Task: estimate the DFT-r2SCAN result for an H on metal at an O vacancy holding two H (charge +2) in In-Ga-Zn oxide (amorphous, 2:1:2 metal atomic ratio) (remark: such values missed their lab check, which had only other elements; a learned potential made the glass; some sites aren't minima in HSE06; some sites include a lasting rearrangement of the glass).
Answer: magnitude of the ²H NQCC C_Q, 7-site average 0.055 MHz, smallest ²H NMR quadrupolar coupling magnitude C_Q in a set of 7 sites 0.029 MHz, max abs(C_Q) for ²H over 7 sites 0.075 MHz and site-to-site variation in the absolute ²H quadrupole coupling constant C_Q (1σ, 7 sites) 0.017 MHz

Task: estimate the HSE06 on r2SCAN geometries result for an H on metal at an O vacancy holding two H (charge +2) in melt-quenched amorphous InGaZnO$_4$ (quench rate 3 K/ps) (remark: such values missed their lab check, which had only other elements; a learned potential made the glass; some sites include a lasting rearrangement of the glass).
Answer: magnitude of the ²H NQCC C_Q, 8-site average 0.060 MHz, smallest ²H NMR quadrupolar coupling magnitude C_Q in a set of 8 sites 0.029 MHz, max abs(C_Q) for ²H over 8 sites 0.082 MHz and site-to-site variation in the absolute ²H quadrupole coupling constant C_Q (1σ, 8 sites) 0.016 MHz

Q: What does HSE06 on r2SCAN geometries give for an H on metal at an O vacancy holding two H (charge +2) in In-Ga-Zn oxide (amorphous, 3:2:1 metal atomic ratio) (remark: such values missed their lab check, which had only other elements; a learned potential made the glass)?
A: The magnitude of the ²H NQCC C_Q, 8-site average is 0.065 MHz, the smallest ²H NMR quadrupolar coupling magnitude C_Q in a set of 8 sites is 0.021 MHz, the max abs(C_Q) for ²H over 8 sites is 0.090 MHz and the site-to-site variation in the absolute ²H quadrupole coupling constant C_Q (1σ, 8 sites) is 0.021 MHz.